Calculated properties

| Formula | System | Method | Remark | Result |
|---|---|---|---|---|
| a-In-Ga-O (cation ratio In:Ga = 1:5) | In atom (bonded to 5 O; to 6 O without the defect; 2.30 Å from the defect) at an O vacancy (charge +2; the missing O was bonded to 1 In and 2 Ga; nearest metals Ga at 2.2 Å, In at 2.3 Å, Ga at 2.7 Å, Ga at 2.9 Å and Ga at 3.3 Å) | LAK on r2SCAN geometries | such values missed their lab check, which had only other elements; a learned potential made the glass | ¹¹⁵In NMR quadrupolar coupling parameter C_Q 204 MHz |
| OH-terminated α-cristobalite SiO$_{2}$(101) with 4.9 single Si-OH groups per nm² | band of the O-H stretch of hydrogen-bonded OH bonded to Hf and Si (one mode per cell) at the reacting site before the step O-HfBr3* + H2S → O-HfBr2(SH)* + HBr (earlier: HfBr4 binds at O-H and loses Br as HBr), lateral cell size 1.6 nm² | r2SCAN+rVV10 | - | mean bond length ⟨r⟩ of the stretching bonds 0.979 Å; k$_{∥}$ (Cartesian, interatomic, along the bond) 42.4 eV/Å²; hydrogen-bonded H···O separation 2.11 Å |
| interstitial O atom at the Σ11 (113)[1$\bar{1}$0] symmetric tilt boundary of fluorite-structured CoSi$_{2}$ | most stable interstitial site that displaces no host atom, one solute atom per 0.94 nm² | DFT-r2SCAN | not checked against measurements; it's nearly two separate defects in one place | segregation energy relative to an interstitial site in bulk CoSi$_{2}$ (negative = favourable) -1.16 eV |
| Ag(111) (clean surface) | ordered monolayer of the phosphonic acid C8H19O3P (R-PO(OH)2 → RPO3* + H2, R = octyl), coverage 3.97 molecules nm⁻², 2 per surface cell | optB88-vdW on rev-vdW-DF2 geometries | not checked against measurements | reaction energy per molecule relative to the uncoated surface and gas-phase molecules (negative = favorable) -0.70 eV |
| gaseous Mo(NtBu)(OH) | name: (tert-butylimido)(hydroxo)molybdenum | G0W0@ωB97X-D3(BJ)//ωB97X-D3(BJ) | not checked against measurements | binding energy of occupied level 13, counted from the highest, with levels of like energy grouped 15.2 eV; binding energy of occupied level 14, counted from the highest, with levels of like energy grouped 16.5 eV; binding energy of occupied level 15, counted from the highest, with levels of like energy grouped 17.8 eV; binding energy of occupied level 16, counted from the highest, with levels of like energy grouped 17.9 eV; binding energy of occupied level 17, counted from the highest, with levels of like energy grouped 22.3 eV; binding energy of occupied level 18, counted from the highest, with levels of like energy grouped 22.7 eV |
| the first intermediate in the aqueous cleavage of the Ge-O bond of Ge(OGeH3)(OH)2-OGeH3 (a cluster model of GeO2) by H3PO4 | 3 further explicit waters, etchant at 1 mol/L, associative path; at this point: adduct | B3LYP-D4/C-PCM | - | distance between the central Ge and the leaving O 1.819 Å |
| Ti_6 cluster on monolayer MoTe$_{2}$ | most stable structure located, not reacted with the substrate | HSE06+D3(BJ)//r2SCAN+rVV10 | the same calculation in r2SCAN+rVV10 missed its lab check; the program warned about an electronic state | average adatom–adatom binding energy per atom of the cluster, isolated-adatom reference (positive = attractive) 1.05 eV; per-atom atomization energy of the supported cluster, to free atoms and the bare surface 3.03 eV |
| diamond-cubic Ge | point defect Te$_{Ge}$, most stable configuration of each charge state | DFT-r2SCAN | - | one third of the trace of the isotropic elastic dipole tensor, Tr(P)/3, in the +2 charge state with the Fermi energy at the valence-band edge (positive if the defect expands the lattice) 8.6 eV |
| aqueous [Ce(C2O4)(OH)(H2O)5]⁺ | square antiprismatic, singlet, ligand bound by 2 carboxyl O; ligand, in any protonation state: oxalate | B3LYP-D4/C-PCM with no outer waters | - | highest harmonic frequency 3832 1/cm |
| hydrogenated amorphous carbon (a-C:H) with 36% H (modelled as C96H54) | reaction C=C + NH3 → C(NH2)-CH of one molecule with one C=C bond, at one 1.32 Å bond picked as typical, with the attacked C bonded to 3 C, and the double bond's other C to 3 C at angles of 116° and 126° to the bond | PBE0-D3(BJ) on r2SCAN+rVV10 geometries | the glass is a bond-switching model | calculated E$_{LUMO}$ − E$_{HOMO}$ at Γ for the starting cell without the molecule 3.52 eV; calculated supercell band gap at Γ with the unreacted molecule nearby 3.50 eV; calculated Γ-point band gap of the cell at the transition state 3.13 eV; calculated cell bandgap at the Γ point after the reaction 3.40 eV |
| first transition state in aqueous cleavage of the Si-O bond of Si(CH$_{3}$)$_{2}$(OH)-OSi(OH)$_{3}$ (cluster model of a low-k organosilicate) by H$_{2}$PO$_{4}$⁻ | 3 further explicit waters, etchant at 1 mol/L, associative path; at this point: Si-O forms and H transfer | B3LYP-D4/C-PCM | - | distance between the central Si and the leaving O 1.729 Å; absolute value of the imaginary frequency 226 1/cm; Si-O distance (forming bond) 2.115 Å; angle between the incoming and leaving groups at the reaction center 171 ° |
| gaseous CF3CF=CHF | name: (Z)-1,2,3,3,3-pentafluoropropene | G0W0@ωB97X-D3(BJ)//ωB97X-D3(BJ) | - | binding energy of occupied level 7, counted from the highest, with levels of like energy grouped 17.4 eV; binding energy of occupied level 8, counted from the highest, with levels of like energy grouped 17.9 eV; binding energy of occupied level 9, counted from the highest, with levels of like energy grouped 18.6 eV; binding energy of occupied level 10, counted from the highest, with levels of like energy grouped 19.5 eV |